When the reaction Si-O + NH3 → Si-NH2 + H-O of one molecule with one Si-O bond in non-crystalline La2Si2O7 (one site selected for a low-lying product, d(Si–O) = 1.64 Å, attacked Si with 4 O neighbors, leaving O with 1 Si and 2 La, ∠ at O = 86° and 165° from this bond) is calculated with r2SCAN on r2SCAN+rVV10 geometries (remark: not checked against measurements; a learned potential made the glass; other bonds change too; the search is unsure in glasses with a metal), the insertion energy of the intact molecule from the gas phase to a site beside the bond in the empty glass is -0.85 eV.

When the reaction Si-O + NH3 → Si-NH2 + H-O of one molecule with one Si-O bond in a-SiOₓ (x = 1.5, Si44O66 model) (site selected as typical, Si–O distance 1.63 Å, first shell of 4 O for the attacked Si and 2 Si for the leaving O, Si–O–Si = 156°) is calculated with r2SCAN on r2SCAN+rVV10 geometries (remark: not checked against measurements; the glass is a bond-switching model), the insertion energy of the intact molecule from the gas phase to a site beside the bond in the empty glass is -0.15 eV.

We ran r2SCAN+rVV10 on the reaction As-Se + HF → As-F + H-Se of one molecule with one As-Se bond in non-crystalline As2Se3 (scissile bond of 2.43 Å chosen to give a low-energy product, attacked As center 3-fold coordinated by Se, departing Se 2-fold by As with a bond angle of 88°) (remark: not checked against measurements; a learned potential made the glass) and found that its insertion energy of the intact molecule from the gas phase to a site beside the bond in the empty glass is -0.45 eV.

We ran rev-vdW-DF2 on r2SCAN+rVV10 geometries on the reaction Si-N + H2S → Si-SH + H-N of one molecule with one Si-N bond in amorphous Si2N2O (at one 1.75 Å bond picked as typical, with the attacked Si bonded to 1 O and 3 N, and the leaving N to 3 Si at angles of 87° and 134° to the bond) (remark: not checked against measurements; a learned potential made the glass) and found that its insertion energy of the intact molecule from the gas phase to a site beside the bond in the empty glass is 0.09 eV.

We ran r2SCAN on r2SCAN+rVV10 geometries on the reaction Si-O + NH3 → Si-NH2 + H-O of one molecule with one Si-O bond in non-crystalline Zn2SiO4 (single site picked for low TS energy, d(Si–O) = 1.63 Å, attacked Si coordination 4 O, leaving O coordination 1 Si + 2 Zn, angles to the bond at that O = 112°, 141°) (remark: not checked against measurements; a learned potential made the glass; other bonds change too; the search is unsure in glasses with a metal; includes a lasting rearrangement of the glass) and found that its insertion energy of the intact molecule from the gas phase to a site beside the bond in the empty glass is -0.59 eV.

We ran PBE0-D3(BJ) on r2SCAN+rVV10 geometries on the reaction Nb-O + NH3 → Nb-NH2 + H-O of one molecule with one Nb-O bond in non-crystalline Nb2O5 (scissile bond of 1.86 Å chosen to give a low-energy product, attacked Nb center 5-fold coordinated by O, departing O 2-fold by Nb with a bond angle of 110°) (remark: not checked against measurements; a learned potential made the glass; other bonds change too; the search is unsure in glasses with a metal; counted from a lower form of the glass) and found that its insertion energy of the intact molecule from the gas phase to a site beside the bond in the empty glass is -0.95 eV.

We ran r2SCAN on r2SCAN+rVV10 geometries on the reaction Si-O + HBr → Si-Br + H-O of one molecule with one Si-O bond in non-crystalline Si4O5N2 (single site chosen for a low-energy TS and product: bond length 1.64 Å, Si under attack bound to 3 O and 1 N, departing O bound to 2 Si with a bond angle of 94°) (remark: not checked against measurements; a learned potential made the glass) and found that its insertion energy of the intact molecule from the gas phase to a site beside the bond in the empty glass is -0.08 eV.

We ran PBE0-D3(BJ) on r2SCAN+rVV10 geometries on the reaction S-S + H2 → S-H + H-S of one molecule with one S-S bond in non-crystalline GeS2 (at one 2.05 Å bond picked for a low transition state and as typical, with the attacked S bonded to 1 S and 1 Ge, and the leaving S to 1 S and 1 Ge at an angle of 100° to the bond) (remark: not checked against measurements; a learned potential made the glass; includes a lasting rearrangement of the glass) and found that its insertion energy of the intact molecule from the gas phase to a site beside the bond in the empty glass is 0.15 eV.

When the reaction Ge-Se + CH3OH → Ge-OCH3 + H-Se of one molecule with one Ge-Se bond in non-crystalline GeSe (for cleavage of one representative 2.42 Å bond between the attacked Ge, bound to 3 Se and 1 Ge, and the leaving Se, bridging 2 Ge at 93°) is calculated with r2SCAN on r2SCAN+rVV10 geometries (remark: not checked against measurements; a learned potential made the glass), the insertion energy of the intact molecule from the gas phase to a site beside the bond in the empty glass is 1.45 eV.

We ran r2SCAN on r2SCAN+rVV10 geometries on the reaction Al-O + H2 → Al-H + H-O of one molecule with one Al-O bond in amorphous Al2SiO5 (at one 1.7 Å bond picked for a low transition state and for a low product, with the attacked Al bonded to 4 O, and the leaving O to 2 Al at an angle of 126° to the bond) (remark: not checked against measurements; a learned potential made the glass; the search is unsure in glasses with a metal) and found that its insertion energy of the intact molecule from the gas phase to a site beside the bond in the empty glass is 0.07 eV.

When the reaction Si-O + CH3OH → Si-OCH3 + H-O of one molecule with one Si-O bond in H-free amorphous silicon oxycarbide with 9 at.% C (Si42C10O64 model) (one typical bond, r = 1.67 Å, θ(Si–O–Si) = 131°, nearest neighbors of attacked Si: 3 O and 1 C, of leaving O: 2 Si) is calculated with r2SCAN on r2SCAN+rVV10 geometries (remark: not checked against measurements; the glass is a bond-switching model; other bonds change too), the insertion energy of the intact molecule from the gas phase to a site beside the bond in the empty glass is -0.25 eV.

We ran r2SCAN on r2SCAN+rVV10 geometries on the reaction Si-C + HCl → Si-Cl + H-C of one molecule with one Si-C bond in Si40C44H60 model of a-SiC:H at 42 at% H (reacting bond 1.88 Å long, chosen for a low transition-state energy, attacked atom Si bonded to 3 C and 1 Si, leaving atom C bonded to 2 H and 2 Si, angles 111°, 111° and 112° to the bond) (remark: not checked against measurements; the glass is a bond-switching model) and found that its insertion energy of the intact molecule from the gas phase to a site beside the bond in the empty glass is -0.06 eV.

When the reaction Si-O + NH3 → Si-NH2 + H-O of one molecule with one Si-O bond in non-crystalline CaMgSi2O6 (for cleavage of one typical Si–O bond of length 1.68 Å, Si center bound to 4 O, departing O bound to 2 Si and 1 Mg, angles at O of 96° and 126° to the bond) is calculated with PBE0-D3(BJ) on r2SCAN+rVV10 geometries (remark: not checked against measurements; a learned potential made the glass; other bonds change too; the search is unsure in glasses with a metal; includes a lasting rearrangement of the glass), the insertion energy of the intact molecule from the gas phase to a site beside the bond in the empty glass is 0.99 eV.

When the reaction C=C + HCl → C(Cl)-CH of one molecule with one C=C bond in hydrogenated amorphous carbon (a-C:H, 36 at.% H, C96H54 cell) (at one 1.34 Å bond picked for a low transition state, with the attacked C bonded to 3 C, and the double bond's other C to 1 H and 2 C at angles of 119° and 126° to the bond) is calculated with PBE0-D3(BJ) on r2SCAN+rVV10 geometries (remark: not checked against measurements; the glass is a bond-switching model), the insertion energy of the intact molecule from the gas phase to a site beside the bond in the empty glass is -0.21 eV.

When the reaction B-N + HCl → B-Cl + H-N of one molecule with one B-N bond in sp²-bonded a-BN (one bond chosen for a low-lying TS, d(B–N) = 1.44 Å, ∠B–N–B = 106° and 112° from this bond, 3 N on the attacked B, 3 B on the leaving N) is calculated with r2SCAN on r2SCAN+rVV10 geometries (remark: not checked against measurements; the glass is a bond-switching model), the insertion energy of the intact molecule from the gas phase to a site beside the bond in the empty glass is -0.22 eV.

We ran rev-vdW-DF2 on r2SCAN+rVV10 geometries on the reaction Sn-O + H2O → Sn-OH + H-O of one molecule with one Sn-O bond in non-crystalline ZnSnO3 (at one 2.02 Å bond chosen for a low-lying TS, where the attacked Sn has 5 O neighbors and the leaving O has 1 Zn and 2 Sn, at 117° and 141° to the bond) (remark: not checked against measurements; a learned potential made the glass; other bonds change too; the search is unsure in glasses with a metal; the energy may include a settling of the glass) and found that its insertion energy of the intact molecule from the gas phase to a site beside the bond in the empty glass is 0.28 eV.

When the reaction Si-H + HCl → Si-Cl + H2 of one molecule with one Si-H bond in hydrogenated amorphous silicon carbonitride (SiCN:H) with 21% H (modelled as Si46N32C26H28) (at one 1.5 Å bond picked as typical, with the attacked Si bonded to H at 1.50, C at 1.82, C at 1.84 and C at 1.88 Å, and the leaving H to 1 Si) is calculated with rev-vdW-DF2 on r2SCAN+rVV10 geometries (remark: not checked against measurements; the glass is a bond-switching model; other bonds change too; this glass's gap and easiest reactions may be those of defects), the insertion energy of the intact molecule from the gas phase to a site beside the bond in the empty glass is 0.65 eV.

We ran PBE0-D3(BJ) on r2SCAN+rVV10 geometries on the reaction Si-OH + H2S → Si-SH + H2O of one molecule with one Si-OH bond in amorphous SiO2 containing one OH for every six silicon atoms (simulated as Si36O75H6) (for a representative 1.62 Å bond between the Si under attack (bound to 4 O) and the leaving-group O (bound to 1 H and 1 Si, bond angle 114°)) (remark: not checked against measurements; the glass is a bond-switching model) and found that its insertion energy of the intact molecule from the gas phase to a site beside the bond in the empty glass is -0.50 eV.